DFT (r2SCAN) predicts that Cu3Mo2O9 (Pnma) has an energy of formation of -1.51 eV per atom.

DFT (r2SCAN) gives monoclinic Pt3Si an energy of formation of -0.53 eV per atom. Experimentally, Pt3Si (phase not stated) has a formation enthalpy of -211 kJ/mol (298 K).

DFT (r2SCAN) predicts that Mo2Ga3 (P4/m, No. 83) has an energy of formation of -0.03 eV per atom.

DFT (r2SCAN) gives CsSc4SiO2Te2 (P4/mmm) an energy of formation of -2.01 eV per atom.

DFT (r2SCAN) gives BiScO3 (C2/c) an energy of formation of -2.54 eV per atom.

DFT (r2SCAN) gives Ca2Pt(OH)2S2 (C2/m, No. 12) an energy of formation of -1.69 eV per atom.

DFT (r2SCAN) predicts that Y3Ge2Si (Cmcm, No. 63) has an energy of formation of -0.95 eV per atom.

DFT (r2SCAN) gives Ca5Tb4Ge10 (Amm2) an energy of formation of -0.79 eV per atom.

r2SCAN+rVV10 predicts that CsLa2YTe4 (R-3m, No. 166) has an energy of formation of -1.72 eV per atom.

DFT (r2SCAN) gives LaSc18Hf5N24 (P-3m1, No. 164) an energy of formation of -2.12 eV per atom.

r2SCAN+rVV10 gives SrHgTe2 (I4/mcm, No. 140) an energy of formation of -1.03 eV per atom.

DFT (r2SCAN) gives Ba3CrN3 (P63/m) an energy of formation of -0.94 eV per atom.

DFT (r2SCAN) gives Li2MgZrO4 (Imm2, No. 44) an energy of formation of -2.96 eV per atom.

DFT (r2SCAN) gives Ca3Al7Si5 (P31m, No. 157) an energy of formation of -0.26 eV per atom.

DFT (r2SCAN) predicts that V7S13 (P1, No. 1) has an energy of formation of -1.08 eV per atom.

DFT (r2SCAN) gives Ta5C4 (I4/mmm, No. 139) an energy of formation of -0.63 eV per atom.